Calculated properties

| crystal | symmetry | case | theory | remark | result |
|---|---|---|---|---|---|
| PtSSe over ZrS2 (Se, Pt and S planes from the bottom up) at the AbC AbC/AbC BcA midpoint stacking | - | sites lettered from the bottom, anions in capitals, strained to a common lattice | HSE06-D3(BJ) on r2SCAN+rVV10 geometries | not checked against measurements | electrostatic potential step (vacuum above minus below) -735.1 mV |
| monoclinic indium gallium zinc oxide (InGaZnO4) | P2/m, monoclinic | complex formed by Al on the Zn site and Li on the Zn site, Ga and Zn ordered in rows, charge +1, spin 1/2, about C1 symmetry, nucleus: Ga with 5 O at 1.87 to 2.12 Å, 1.92 Å from the atom with the most spin | HSE06 hybrid DFT | the isotropic part lacks core polarization | isotropic ⁶⁹Ga hyperfine coupling a -82.3 MHz; axial ⁶⁹Ga hyperfine coupling b (A∥ = a + 2b) -1.27 MHz |
| gallium mononitride (GaN) | - | Na on the Ga site, charge -1, Cs but nearly C3v symmetry, local vibrational mode: the 3rd highest of 8, mostly of atoms other than the defect's Na | r2SCAN meta-GGA | may lie within the host's longitudinal optical band | share of the mode's kinetic energy (on an N 2.20 Å from the defect's Na) 0.36; share of the mode's kinetic energy (on an N 2.19 Å from the defect's Na, the higher in share of 2 such) 0.24; share of the mode's kinetic energy (on an N 2.19 Å from the defect's Na, the lower in share of 2 such) 0.10 |
| zinc-blende AlAs | F-43m | Zn migration by the interstitial mechanism, path: the lowest for long-range travel, charge +2 | HSE06 hybrid DFT | not checked against measurements | migration barrier 0.61 eV; migration volume (positive if pressure raises the barrier) 0.6 Å³; slope of the migration barrier with tensile biaxial strain in the (001) plane -3 meV/%; slope of the migration barrier with tensile strain under uniaxial stress along [110] (minimum over orientations) -7 meV/%; slope of the migration barrier with tensile strain under uniaxial stress along [110] (maximum over orientations) 4 meV/% |
| reaction of HF with GaF2(H2O)–NHGa(OH)2(H2O) (model compound for GaN) that cleaves the Ga–N linkage in aqueous solution | - | 3 further explicit waters, etchant at 1 mol/L, a path on which the metal first binds the new group | ωB97M-V/SMD//B3LYP-D4 | this method missed its lab check; includes the metal's uptake of water; the metal may hold too few waters; forms with a further bridge, which can be much lower, were left out | Gibbs energy of the reactant complex relative to the separated reactants (25 °C) -14.1 kJ/mol; Gibbs energy of the first transition state relative to the separated reactants (Ga-F forms and H transfer, 25 °C) 4.6 kJ/mol; Gibbs energy of the intermediate relative to the separated reactants (with the bond whole and a new group other than water on the metal, 25 °C) -26.7 kJ/mol; Gibbs energy of the second transition state relative to the separated reactants (Ga-N breaks and H transfer, 25 °C) 30.5 kJ/mol; Gibbs energy of the product complex relative to the separated reactants (25 °C) -55.4 kJ/mol |
| uncovered (-111) face of HfO2 in the monoclinic phase | - | one impact of a neutral 50 eV Ne atom, incident along the normal, on a line that passes 0.80 Å from O 1.2 Å below the top and 1.59 Å from Hf 1.2 Å below the top, slab at 0 K, depths below the host's highest atom, negative above it | r2SCAN molecular dynamics | one trajectory, not a mean | kinetic energy of the projectile (at 16.7 fs) 18.74 eV; kinetic energy of the projectile (at 22.2 fs) 20.05 eV; kinetic energy of the projectile (at 93.9 fs) 0.46 eV; kinetic energy of the projectile (at 212.1 fs) 1.09 eV; kinetic energy of the projectile (at 327.9 fs) 0.68 eV; kinetic energy of the projectile (at 513.9 fs) 0.24 eV |
| interstitial F at the coincidence interface of Al-terminated θ-CuAl2(001) with Ti(0001) | - | one solute atom per 1.08 nm², matched at 3:15 surface cells, rotated by 15°, Ti strained by 0.1% and -3.6% | GGA-PBEsol | the same calculation in r2SCAN missed its lab check; an idealized interface, with no sites tried inside the Ti; the partner has distorted; may depend strongly on the coverage; the interface was relaxed in a higher electronic state; the conductor would break within itself first; the fracture surfaces are metastable | Rice-Wang change in the work of separation per solute atom (negative if embrittling) (solute on the Ti fracture surface) -1.81 eV |
| α-Al2O3 | R-3c | Ga on Al's site next to interstitial H, net spin 0 μB at charge -1 and 1 μB at charge -2 | DD-r2SCAN | from an extrapolated curve; such barriers missed their lab check, and real ones can be far lower | classical capture barrier from the configuration-coordinate curves (electron capture at charge -1) 0.08 eV; Marcus capture barrier (electron capture at charge -1) 0.07 eV |
| hafnon (hafnium(IV) silicate) | - | O-vacancy-assisted migration of O-site Cl, path: the lowest for long-range travel, charge +1 | r2SCAN meta-GGA | not checked against measurements | migration barrier 4.20 eV; migration volume (positive if pressure raises the barrier) 0.1 Å³; slope of the migration barrier with tensile biaxial strain in the (001) plane -48 meV/%; slope of the migration barrier with tensile strain under uniaxial stress along [100] (minimum over orientations) -145 meV/%; slope of the migration barrier with tensile strain under uniaxial stress along [100] (maximum over orientations) 99 meV/% |
| gas-phase dissociative ionization e⁻ + TeCl(NHtBu) → TeCl⁺ + NHtBu + 2 e⁻ | - | - | ωB97M-V//ωB97X-D3(BJ) | not checked against measurements | thermochemical threshold energy at 0 K 11.11 eV |
| amorphous In-Ga-Zn-O (In:Ga:Zn = 1:2:1) | - | O atom (of a hydroxyl; neighbours Ga at 1.87 Å (which has 4 O), Zn at 2.02 Å (4 O); H at 0.970 Å; 0.97 Å from the defect) at interstitial H (charge +1; as a hydroxyl; nearest metals Ga at 2.5 Å, Zn at 2.5 Å, Zn at 2.6 Å, In at 2.8 Å and Ga at 3.0 Å) | LAK ΔSCF on r2SCAN geometries | a learned potential made the glass; without the cell's charged background, about 0.2 eV higher per unit of positive charge | core-level O 1s binding-energy shift (relative to its element's mean in the defect-free film) 1.70 eV |
| bond-breaking step that turns adsorbed CH3C(CH3)CH3 into adsorbed CH3C(CH2)CH3 plus hydrogen adatom on Al/Ru-terminated RuAl(110) | - | - | rev-vdW-DF2 | - | C-H distance in the transition state (breaking bond) 1.39 Å; magnitude of the transition state's imaginary frequency (rigid slab) 556 cm-1; net Bader charge on the adsorbate in the transition state -0.22 e |
| Hf on Mo's site near the interface of amorphous HfO2 on monolayer MoS2 | - | 3.0 Å into the monolayer MoS2 from interface 2, at a site bonded to 6 S | TASK | one site in one model; a broken-symmetry spin state | effective correlation energy U (charge 0) 0.55 eV; effective correlation energy U (charge -1) 0.49 eV |
| Ti2CN | I41/amd | Sb on N's site, an ordered alloy | optB86b-vdW on r2SCAN geometries | not checked against measurements | solution energy (against bulk Sb and N2) 9.69 eV |
| HCOO/Rh(111) precovered with hfac at a density of 1.3 nm⁻² | - | 1.57 nm² cell, hfac: hexafluoroacetylacetonate | r2SCAN+rVV10//rev-vdW-DF2 | the same calculation in rev-vdW-DF2 missed its lab check on clean surfaces; the slab's lower magnetic state isn't used; the clean surface's cell may differ in width | change in adsorption energy from the clean surface (positive if weaker) -0.13 eV |
| free-standing ZrO2 slab (parent phase: tetragonal P42/nmc, orientation: (100), cation layers: 8) | - | indexed on a 3.6 × 3.6 × 5.2 Å cell, with 1 NH3 taken up on each face per 37 Å² cell | PBEsol on r2SCAN+rVV10 geometries | not checked against measurements; it may have no barrier to the lower form; sensitive to the arrangement of H; only metastable | magnitude of the difference between its faces' vacuum levels 0.01 eV |
| gaseous Ru(dmbd)(CO)2 | - | name: dicarbonyl(2,3-dimethylbutadiene)ruthenium | binary-encounter-Bethe (BEB) theory on G0W0 levels//ωB97X-D3(BJ) | not checked against measurements | electron-impact ionization rate coefficient (Maxwellian electrons, kT = 2 eV) 1.2e-15 m³/s; electron-impact ionization rate coefficient (Maxwellian electrons, kT = 3 eV) 7.8e-15 m³/s; electron-impact ionization rate coefficient (Maxwellian electrons, kT = 5 eV) 4.3e-14 m³/s; electron-impact ionization rate coefficient (Maxwellian electrons, kT = 10 eV) 2.1e-13 m³/s |
| 4H-carborundum | - | Rh on the Si site, 4H polytype, charge -1, spin 1, on the hexagonal site of Si, about Cs symmetry, nucleus: Si with 4 C at 1.85 to 1.89 Å, 3.08 Å from the atom with the most spin, mean of 2 alike | PBEsol on HSE06 geometries | the ground state is unsure; the isotropic part lacks core polarization | isotropic ²⁹Si hyperfine coupling a -9.60 MHz; axial ²⁹Si hyperfine coupling b (A∥ = a + 2b) -0.38 MHz |
| HCOO adsorbed on CO-precovered Mo(110) with 7.1 CO per nm² | - | 1.12 nm² cell | optB88-vdW//rev-vdW-DF2 | the same calculation in rev-vdW-DF2 missed its lab check on clean surfaces | formation energy (against H2O(g), CH4(g) and H2(g)) 0.00 eV; change in adsorption energy from the clean surface (positive if weaker) 0.25 eV |
| wet-chemical oxidation of the Si-H bond in a SiH(SiH3)(OH)-H cluster representing silicon by aqueous HO2⁻ | - | 3 further explicit waters, etchant at 1 mol/L, multistep oxidation | LC-ωPBE-D3(BJ)/SMD//B3LYP-D4 | this method missed its lab check | Gibbs energy barrier at 25 °C (largest rise from the reactants or any minimum reached first) 83.2 kJ/mol; log10 of the Eyring rate per bond in s⁻¹ (25 °C, 1 mol/L of etchant) -1.8 |
| the reaction TaBr* → Ta* + Br* on Al-terminated Al3Ta(110) precovered with 6.5 Al per nm² | - | 1.4 nm² cell | r2SCAN+rVV10//rev-vdW-DF2 | the same calculation in rev-vdW-DF2 missed its lab check on clean surfaces' barriers; the barrier may be too high, as the path starts above the reactants' lowest state; the surface itself rearranges | activation barrier from the adsorbed reactant 1.15 eV; energy of the transition state less that on the clean surface, both relative to the gas -0.50 eV |
| isolated Y adatom on Pt(111) | - | - | RPBE | the same calculation in r2SCAN+rVV10 missed its lab check on barriers | hopping diffusion barrier in the easiest direction 0.136 eV |
| one Ti atom adsorbed on a freestanding 1H-MoS2 monolayer bearing one upper-surface V_S, at 4% biaxial tension | - | where it lands from below | r2SCAN+rVV10 | - | Bader charge of Ti 1.41 e; Hirshfeld moment of Ti 1.29 μB; net spin moment 4 μB; shortest Ti-S distance 2.25 Å; shortest Ti-Mo distance 3.12 Å |
| gaseous SiI(OMe)3 | - | name: iodotrimethoxysilane | CCSD(T)//ωB97X-D3(BJ) | not checked against measurements | vertical ionization energy 9.56 eV; adiabatic ionization energy 8.97 eV |